## adsorbed C2H4 on the silicon-terminated (210) surface of HfSi (indexed with b < c < a)
RPBE//rev-vdW-DF2 results
remark: the same calculation in rev-vdW-DF2 missed its lab check on binding energies
harmonic ΔG_ads at 200 °C, 10 Pa: 0.85 eV
harmonic ΔG_ads at 300 °C, 10 Pa: 1.07 eV
harmonic ΔG_ads at 400 °C, 10 Pa: 1.28 eV

## SiI3N(C(CH3)(NCH(CH3)2))(CH(CH3)2) adsorbed on Ni/Si-terminated NiSi(010) (axes b < a < c)
optB88-vdW//rev-vdW-DF2 results
remark: the same calculation in rev-vdW-DF2 missed its lab check on binding energies; the surface itself rearranges; a lower, chelated state may have been missed
harmonic ΔG_ads at 200 °C, 10 Pa: 0.42 eV
harmonic ΔG_ads at 300 °C, 10 Pa: 0.72 eV
harmonic ΔG_ads at 400 °C, 10 Pa: 1.01 eV

## Al(acac)Cl2 adsorbed on Al/Cu-terminated η2-CuAl(001) (axes b < c < a), acac: acetylacetonate
rev-vdW-DF2 results
remark: this method missed its lab check on binding energies
harmonic ΔG_ads at 200 °C, 10 Pa: -0.87 eV
harmonic ΔG_ads at 300 °C, 10 Pa: -0.55 eV
harmonic ΔG_ads at 400 °C, 10 Pa: -0.24 eV

## SiFI3 on Co/Si-terminated CoSi2(110)
optB88-vdW//rev-vdW-DF2 results
remark: the same calculation in rev-vdW-DF2 missed its lab check on binding energies
harmonic ΔG_ads at 200 °C, 10 Pa: 0.25 eV
harmonic ΔG_ads at 300 °C, 10 Pa: 0.52 eV
harmonic ΔG_ads at 400 °C, 10 Pa: 0.78 eV

## adsorbed CH3CHCHC(CH3)O on Al-terminated NiAl(100)
rev-vdW-DF2 results
remark: this method missed its lab check on binding energies
harmonic ΔG_ads at 200 °C, 10 Pa: -1.89 eV
harmonic ΔG_ads at 300 °C, 10 Pa: -1.59 eV
harmonic ΔG_ads at 400 °C, 10 Pa: -1.29 eV

## cod adsorbed on Rh(100), cod: 1,5-cyclooctadiene
optB88-vdW//rev-vdW-DF2 results
remark: the same calculation in rev-vdW-DF2 missed its lab check on binding energies
harmonic ΔG_ads at 200 °C, 10 Pa: -0.97 eV
harmonic ΔG_ads at 300 °C, 10 Pa: -0.68 eV
harmonic ΔG_ads at 400 °C, 10 Pa: -0.40 eV

## AlH2(Me-amd) adsorbed on Al-terminated θ-CuAl2(001), Me-amd: N,N'-dimethylacetamidinate
optB88-vdW//rev-vdW-DF2 results
remark: the same calculation in rev-vdW-DF2 missed its lab check on binding energies
harmonic ΔG_ads at 300 °C, 10 Pa: -0.18 eV
harmonic ΔG_ads at 400 °C, 10 Pa: 0.16 eV

## I2 adsorbed on Al-terminated D023-ZrAl3(110)
RPBE//rev-vdW-DF2 results
remark: the same calculation in rev-vdW-DF2 missed its lab check on binding energies; some starts fell apart, so it may be short-lived
harmonic ΔG_ads at 200 °C, 10 Pa: 0.06 eV
harmonic ΔG_ads at 300 °C, 10 Pa: 0.29 eV
harmonic ΔG_ads at 400 °C, 10 Pa: 0.52 eV

## cyclo[C(CH3)(SiI3)CHCHCHCH] adsorbed on Si-terminated ZrSi2(021) (axes c < a < b)
r²SCAN+rVV10//rev-vdW-DF2 results
remark: the same calculation in rev-vdW-DF2 missed its lab check on binding energies
harmonic ΔG_ads at 200 °C, 10 Pa: 0.16 eV
harmonic ΔG_ads at 300 °C, 10 Pa: 0.49 eV
harmonic ΔG_ads at 400 °C, 10 Pa: 0.81 eV

## adsorbed SiBr3CH3 on Si-terminated Mo5Si3(110)
optB88-vdW//rev-vdW-DF2 results
remark: the same calculation in rev-vdW-DF2 missed its lab check on binding energies; an adsorbed state has a lower form, perhaps behind a barrier
harmonic ΔG_ads at 200 °C, 10 Pa: 0.69 eV
harmonic ΔG_ads at 300 °C, 10 Pa: 0.94 eV
harmonic ΔG_ads at 400 °C, 10 Pa: 1.20 eV

## AlHCl2 on Al/Ru-terminated RuAl(110)
optB88-vdW//rev-vdW-DF2 results
remark: the same calculation in rev-vdW-DF2 missed its lab check on binding energies; some starts fell apart, so it may be short-lived
harmonic ΔG_ads at 200 °C, 10 Pa: -1.57 eV
harmonic ΔG_ads at 300 °C, 10 Pa: -1.31 eV
harmonic ΔG_ads at 400 °C, 10 Pa: -1.06 eV

## Al-terminated Ni2Al3(10-11) slab with adsorbed cyclo[CH2CH2CH2CH2CH2]
optB88-vdW//rev-vdW-DF2 results
remark: the same calculation in rev-vdW-DF2 missed its lab check on binding energies
harmonic ΔG_ads at 200 °C, 10 Pa: 0.62 eV
harmonic ΔG_ads at 300 °C, 10 Pa: 0.84 eV
harmonic ΔG_ads at 400 °C, 10 Pa: 1.06 eV